two-atom system of uncharged Mg and Sb in free space, lowest electronic state found, the interaction energy over the bare nuclei's repulsion; scalar-relativistic r²SCAN (remark: not checked against measurements); screening function χ at an internuclear separation of 0.6 Å 0.0462; screening function χ at an internuclear separation of 0.7 Å 0.0336; screening function χ at an internuclear separation of 0.8 Å 0.0243; screening function χ at an internuclear separation of 0.9 Å 0.0170; screening function χ at an internuclear separation of 1 Å 0.0120; screening function χ at an internuclear separation of 1.1 Å 0.00860
an isolated pair of neutral Li and Os atoms, lowest electronic state found, the interaction energy over the bare nuclei's repulsion; scalar-relativistic r²SCAN (remark: not checked against measurements; lacks spin-orbit coupling, which matters here); screening function χ at an internuclear separation of 1.3 Å 0.00274; screening function χ at an internuclear separation of 1.4 Å 0.00178; screening function χ at an internuclear separation of 1.5 Å 0.00106; screening function χ at an internuclear separation of 1.6 Å 0.000482; screening function χ at an internuclear separation of 1.8 Å -0.000397; screening function χ at an internuclear separation of 2 Å -0.000968
two-atom system of uncharged He and Pt in free space, lowest electronic state found, the interaction energy over the bare nuclei's repulsion; scalar-relativistic r²SCAN (remark: not checked against measurements; lacks spin-orbit coupling, which matters here); screening function χ at an internuclear separation of 0.6 Å 0.0376; screening function χ at an internuclear separation of 0.7 Å 0.0250; screening function χ at an internuclear separation of 0.8 Å 0.0166; screening function χ at an internuclear separation of 0.9 Å 0.0109; screening function χ at an internuclear separation of 1 Å 0.00694; screening function χ at an internuclear separation of 1.1 Å 0.00432
two-atom system of uncharged Kr and I in free space, lowest electronic state found, the interaction energy over the bare nuclei's repulsion; scalar-relativistic r²SCAN (remark: not checked against measurements); screening function χ at an internuclear separation of 0.3 Å 0.122; screening function χ at an internuclear separation of 0.35 Å 0.0970; screening function χ at an internuclear separation of 0.4 Å 0.0769; screening function χ at an internuclear separation of 0.45 Å 0.0613; screening function χ at an internuclear separation of 0.5 Å 0.0500; screening function χ at an internuclear separation of 0.6 Å 0.0349
an isolated pair of neutral O and Sn atoms, lowest electronic state found, the interaction energy over the bare nuclei's repulsion; scalar-relativistic r²SCAN (remark: not checked against measurements); screening function χ at an internuclear separation of 0.5 Å 0.0710; screening function χ at an internuclear separation of 0.6 Å 0.0476; screening function χ at an internuclear separation of 0.7 Å 0.0325; screening function χ at an internuclear separation of 0.8 Å 0.0226; screening function χ at an internuclear separation of 0.9 Å 0.0159; screening function χ at an internuclear separation of 1 Å 0.0111
Zr–Zr pair (neutral atoms, isolated), lowest electronic state found, the interaction energy over the bare nuclei's repulsion; scalar-relativistic r²SCAN (remark: not checked against measurements; r2SCAN's free Zr atom has a configuration that isn't the lowest in CCSD(T)); screening function χ at an internuclear separation of 1.6 Å 0.000627; screening function χ at an internuclear separation of 1.8 Å 7.06e-05; screening function χ at an internuclear separation of 2 Å -0.000167; screening function χ at an internuclear separation of 2.2 Å -0.000252
an isolated pair of neutral N and Ag atoms, lowest electronic state found, the interaction energy over the bare nuclei's repulsion; scalar-relativistic r²SCAN (remark: not checked against measurements); screening function χ at an internuclear separation of 0.15 Å 0.341; screening function χ at an internuclear separation of 0.2 Å 0.266; screening function χ at an internuclear separation of 0.25 Å 0.208; screening function χ at an internuclear separation of 0.3 Å 0.163; screening function χ at an internuclear separation of 0.35 Å 0.130; screening function χ at an internuclear separation of 0.4 Å 0.105
two-atom system of uncharged B and Br in free space, lowest electronic state found, the interaction energy over the bare nuclei's repulsion; scalar-relativistic r²SCAN (remark: not checked against measurements); screening function χ at an internuclear separation of 0.4 Å 0.120; screening function χ at an internuclear separation of 0.45 Å 0.0974; screening function χ at an internuclear separation of 0.5 Å 0.0797; screening function χ at an internuclear separation of 0.6 Å 0.0551; screening function χ at an internuclear separation of 0.7 Å 0.0398; screening function χ at an internuclear separation of 0.8 Å 0.0291
two-atom system of uncharged Li and Pt in free space, lowest electronic state found, the interaction energy over the bare nuclei's repulsion; scalar-relativistic r²SCAN (remark: not checked against measurements); screening function χ at an internuclear separation of 0.4 Å 0.0865; screening function χ at an internuclear separation of 0.45 Å 0.0695; screening function χ at an internuclear separation of 0.5 Å 0.0563; screening function χ at an internuclear separation of 0.6 Å 0.0377
two-atom system of uncharged Fe and Sr in free space, lowest electronic state found, the interaction energy over the bare nuclei's repulsion; scalar-relativistic r²SCAN (remark: not checked against measurements); screening function χ at an internuclear separation of 2 Å 6.89e-05; screening function χ at an internuclear separation of 2.2 Å 6.43e-06; screening function χ at an internuclear separation of 2.4 Å -9.65e-05
an isolated pair of neutral Be and Ag atoms, lowest electronic state found, the interaction energy over the bare nuclei's repulsion; scalar-relativistic r²SCAN (remark: not checked against measurements); screening function χ at an internuclear separation of 0.9 Å 0.0178; screening function χ at an internuclear separation of 1 Å 0.0121; screening function χ at an internuclear separation of 1.1 Å 0.00819; screening function χ at an internuclear separation of 1.2 Å 0.00552; screening function χ at an internuclear separation of 1.3 Å 0.00362; screening function χ at an internuclear separation of 1.4 Å 0.00224
two-atom system of uncharged Tl and Pb in free space, lowest electronic state found, the interaction energy over the bare nuclei's repulsion; scalar-relativistic r²SCAN (remark: not checked against measurements; lacks spin-orbit coupling, which matters here); screening function χ at an internuclear separation of 2 Å 0.000104; screening function χ at an internuclear separation of 2.2 Å 2.7e-05; screening function χ at an internuclear separation of 2.4 Å -1.96e-05; screening function χ at an internuclear separation of 2.6 Å -4.46e-05
two-atom system of uncharged Rb and Te in free space, lowest electronic state found, the interaction energy over the bare nuclei's repulsion; scalar-relativistic r²SCAN (remark: not checked against measurements); screening function χ at an internuclear separation of 0.3 Å 0.122; screening function χ at an internuclear separation of 0.35 Å 0.0973; screening function χ at an internuclear separation of 0.4 Å 0.0770; screening function χ at an internuclear separation of 0.45 Å 0.0615; screening function χ at an internuclear separation of 0.5 Å 0.0502; screening function χ at an internuclear separation of 0.6 Å 0.0350
an isolated pair of neutral Ar and Hg atoms, lowest electronic state found, the interaction energy over the bare nuclei's repulsion; scalar-relativistic r²SCAN (remark: not checked against measurements); screening function χ at an internuclear separation of 0.7 Å 0.0229; screening function χ at an internuclear separation of 0.8 Å 0.0157; screening function χ at an internuclear separation of 0.9 Å 0.0110; screening function χ at an internuclear separation of 1 Å 0.00786; screening function χ at an internuclear separation of 1.1 Å 0.00572; screening function χ at an internuclear separation of 1.2 Å 0.00421
two-atom system of uncharged S and Rb in free space, lowest electronic state found, the interaction energy over the bare nuclei's repulsion; scalar-relativistic r²SCAN (remark: not checked against measurements); screening function χ at an internuclear separation of 1.8 Å 0.000839; screening function χ at an internuclear separation of 2 Å 0.000128; screening function χ at an internuclear separation of 2.2 Å -0.000330; screening function χ at an internuclear separation of 2.4 Å -0.000614
two-atom system of uncharged V and Ni in free space, lowest electronic state found, the interaction energy over the bare nuclei's repulsion; scalar-relativistic r²SCAN (remark: not checked against measurements); screening function χ at an internuclear separation of 0.2 Å 0.253; screening function χ at an internuclear separation of 0.25 Å 0.192; screening function χ at an internuclear separation of 0.3 Å 0.148; screening function χ at an internuclear separation of 0.35 Å 0.117; screening function χ at an internuclear separation of 0.4 Å 0.0947; screening function χ at an internuclear separation of 0.45 Å 0.0764
two-atom system of uncharged B and Sb in free space, lowest electronic state found, the interaction energy over the bare nuclei's repulsion; scalar-relativistic r²SCAN (remark: not checked against measurements); screening function χ at an internuclear separation of 0.4 Å 0.111; screening function χ at an internuclear separation of 0.45 Å 0.0924; screening function χ at an internuclear separation of 0.5 Å 0.0772; screening function χ at an internuclear separation of 0.6 Å 0.0533; screening function χ at an internuclear separation of 0.7 Å 0.0366; screening function χ at an internuclear separation of 0.8 Å 0.0255
two-atom system of uncharged Ca and Y in free space, lowest electronic state found, the interaction energy over the bare nuclei's repulsion; scalar-relativistic r²SCAN (remark: not checked against measurements); screening function χ at an internuclear separation of 2 Å 0.000548; screening function χ at an internuclear separation of 2.2 Å 0.000275; screening function χ at an internuclear separation of 2.4 Å 0.000114; screening function χ at an internuclear separation of 2.6 Å -6.44e-06; screening function χ at an internuclear separation of 2.8 Å -0.000108
an isolated pair of neutral Re and Au atoms, lowest electronic state found, the interaction energy over the bare nuclei's repulsion; scalar-relativistic r²SCAN (remark: not checked against measurements); screening function χ at an internuclear separation of 0.45 Å 0.0410; screening function χ at an internuclear separation of 0.5 Å 0.0319; screening function χ at an internuclear separation of 0.6 Å 0.0195; screening function χ at an internuclear separation of 0.7 Å 0.0126; screening function χ at an internuclear separation of 0.8 Å 0.00828; screening function χ at an internuclear separation of 0.9 Å 0.00552
two-atom system of uncharged F and Ni in free space, lowest electronic state found, the interaction energy over the bare nuclei's repulsion; scalar-relativistic r²SCAN (remark: not checked against measurements); screening function χ at an internuclear separation of 0.4 Å 0.107; screening function χ at an internuclear separation of 0.45 Å 0.0832; screening function χ at an internuclear separation of 0.5 Å 0.0654; screening function χ at an internuclear separation of 0.6 Å 0.0419; screening function χ at an internuclear separation of 0.7 Å 0.0279; screening function χ at an internuclear separation of 0.8 Å 0.0189
two-atom system of uncharged Mg and Au in free space, lowest electronic state found, the interaction energy over the bare nuclei's repulsion; scalar-relativistic r²SCAN (remark: not checked against measurements); screening function χ at an internuclear separation of 2 Å -0.000126; screening function χ at an internuclear separation of 2.2 Å -0.000296
two-atom system of uncharged Y and Hf in free space, lowest electronic state found, the interaction energy over the bare nuclei's repulsion; scalar-relativistic r²SCAN (remark: not checked against measurements; lacks spin-orbit coupling, which matters here); screening function χ at an internuclear separation of 1.8 Å 0.000221; screening function χ at an internuclear separation of 2 Å 3.83e-05; screening function χ at an internuclear separation of 2.2 Å -4.88e-05; screening function χ at an internuclear separation of 2.4 Å -8.43e-05
two-atom system of uncharged C and Pt in free space, lowest electronic state found, the interaction energy over the bare nuclei's repulsion; scalar-relativistic r²SCAN (remark: not checked against measurements); screening function χ at an internuclear separation of 0.2 Å 0.219; screening function χ at an internuclear separation of 0.25 Å 0.168; screening function χ at an internuclear separation of 0.3 Å 0.132; screening function χ at an internuclear separation of 0.35 Å 0.104; screening function χ at an internuclear separation of 0.4 Å 0.0822; screening function χ at an internuclear separation of 0.45 Å 0.0660
two-atom system of uncharged Se and La in free space, lowest electronic state found, the interaction energy over the bare nuclei's repulsion; scalar-relativistic r²SCAN (remark: not checked against measurements; r2SCAN's free La atom has a configuration that isn't the lowest in CCSD(T)); screening function χ at an internuclear separation of 1.8 Å 0.000334; screening function χ at an internuclear separation of 2 Å -0.000101; screening function χ at an internuclear separation of 2.2 Å -0.000341